Computed values

solid Sn(StBu)4, molecular solid, P-421c, 2 f.u. per primitive cell
functional: rev-vdW-DF2
mean Sn-S bond length: 2.443 Å
shortest intermolecular H-H contact: 2.34 Å
shortest intermolecular S-H contact: 3.11 Å
shortest intermolecular C-H contact: 3.05 Å